- YCu2Sn2 (P4/nmm), +1% biaxial strain in the (001) plane: MACE-MPA-0 (machine-learned potential) volume 20.9 Å³/atom
- Ag1 Hf4 In3 (I4/mmm): DFT (r2SCAN) energy of formation -0.17 eV/atom
- As1 Ca1 P1 Rb2 Sr1 (Pm): hybrid DFT (HSE06) calculated smallest direct gap 1.990 eV, hole mass (harmonic mean over directions) 1.093 m_e
- N8 Pb3 Si3 (P6̄), +1.6% biaxial strain in the (0001) plane, other dimensions held: hybrid DFT (HSE06) calculated smallest direct gap 1.115 eV, energy relative to the unstrained cell 5.582 meV/atom, mean in-plane stress, positive in tension 4.232 GPa
- Ca1 Ge2 O7 Ti1 (C2), +1% biaxial strain in the (001) plane: DFT (PBEsol) calculated smallest direct gap 3.201 eV
- Al3 Fe3 Mn2 (Pmmm): DFT (r2SCAN) density 5.798 g/cm³, mean distance to the nearest neighbour 2.585 Å, lattice constant a 3.613 Å, lattice constant b 3.708 Å, lattice constant c 7.662 Å, mean distance from the Al site to its 12 nearest neighbours 2.637 Å
- C₁₂H₈AgN₅O₃ (C2): DFT (r2SCAN) mean electron mass 2.52 m_e
- corundum-type V₂O₃ (R3̄c), +0.5% biaxial strain in the (11-20) plane: DFT (PBEsol) (remark: doubtful) reflectance at 589 nm 51.44 %, refractive index at 589 nm 2.223, extinction coefficient at 589 nm 2.815, refractive index at 193 nm 2.374, extinction coefficient at 193 nm 1.122
- Co3 Cr2 Cu1 (P4/mmm): SevenNet-0 (machine-learned potential) shear modulus (Hill average) 49.23 GPa, Young's modulus (Hill average) 134.1 GPa, elastic constant C11 262.6 GPa, elastic constant C12 59.46 GPa, elastic constant C13 149.9 GPa, elastic constant C33 230.5 GPa
- ZrPd5Ga (P4/mmm): r2SCAN+SOC density of states within about 0.2 eV of the Fermi level 0.165 states/eV per atom
- Ag4 Au5 Cu1 (P2/m): hybrid DFT (HSE06) volume 17.0 Å³/atom
- Br6 Ge2 Pb1 (C2/m): rSCAN onset of strong absorption (10 per μm) 3.440 eV, reflectance at 589 nm 19.61 %, refractive index at 589 nm 2.590, extinction coefficient at 589 nm 0.000, refractive index at 193 nm 1.216, extinction coefficient at 193 nm 2.353